r2SCAN meta-GGA gives Ge2IrPd (space group P21, No. 4) a near-Fermi-level density of states (DOS, window half-width ≈ 0.2 eV) of 0.494 states/eV per atom. r2SCAN meta-GGA gives Al2As3In2P (space group R3m, No. 160) (-0.8% biaxial strain in the (11-20) plane) a near-Fermi-level density of states (DOS, window half-width ≈ 0.2 eV) of 0.415 states/eV per atom, a total energy per atom referenced to zero strain of 0.827 meV/atom and a half-trace of the in-plane stress tensor (compression negative) of -0.920 GPa. DFT (PBEsol) gives AuCu3Sn4 (space group C2/m, No. 12) (-1.5% biaxial strain in the (001) plane) a near-Fermi-level density of states (DOS, window half-width ≈ 0.2 eV) of 0.310 states/eV per atom and a total energy per atom referenced to zero strain of 4.497 meV/atom. DFT (PBEsol) predicts that Au3In4Sn2 (space group P-3m1, No. 164) (P-3m1 order with 33% unlike pairs) has a near-Fermi-level density of states (DOS, window half-width ≈ 0.2 eV) of 0.345 states/eV per atom. r2SCAN meta-GGA gives MoReTe4 (space group P-6m2, No. 187) (remark: doubtful) a near-Fermi-level density of states (DOS, window half-width ≈ 0.2 eV) of 0.326 states/eV per atom and a largest atomic spin magnetic moment of 0.868 μ_B. DFT-LDA gives bcc titanium a near-Fermi-level density of states (DOS, window half-width ≈ 0.2 eV) of 2.016 states/eV per atom, an average band velocity magnitude at EF of 3.313 10⁵ m/s, a c11 of 108.5 GPa, a c12 of 124.6 GPa and a c44 of 33.71 GPa. PW91 gives zirconium nitride (space group F-43m, No. 216) (on the lattice of NbN) a near-Fermi-level density of states (DOS, window half-width ≈ 0.2 eV) of 0.323 states/eV per atom and an average band velocity magnitude at EF of 6.977 10⁵ m/s. r2SCAN meta-GGA predicts that C2MoTa (space group Pmm2, No. 25) (on the lattice of WMoC2) has a near-Fermi-level density of states (DOS, window half-width ≈ 0.2 eV) of 0.565 states/eV per atom and an average band velocity magnitude at EF of 4.033 10⁵ m/s. r2SCAN meta-GGA gives a sheet of LiTa2S4 a near-Fermi-level density of states (DOS, window half-width ≈ 0.2 eV) of 0.332 states/eV per atom. r2SCAN meta-GGA predicts that Cr2FeNRu (space group P4/mmm, No. 123) (at 1.5 GPa) has a near-Fermi-level density of states (DOS, window half-width ≈ 0.2 eV) of 1.121 states/eV per atom. SCAN gives Ag3Au3Sn2 (space group Pm, No. 6) a near-Fermi-level density of states (DOS, window half-width ≈ 0.2 eV) of 0.282 states/eV per atom. DFT (PBE) predicts that zirconium monoarsenide (space group P63/mmc, No. 194) (started as NiAs type) has a near-Fermi-level density of states (DOS, window half-width ≈ 0.2 eV) of 0.605 states/eV per atom, an average band velocity magnitude at EF of 4.164 10⁵ m/s and a relative energy E_rel (reference: P63/mmc structure) of 68.52 meV/atom.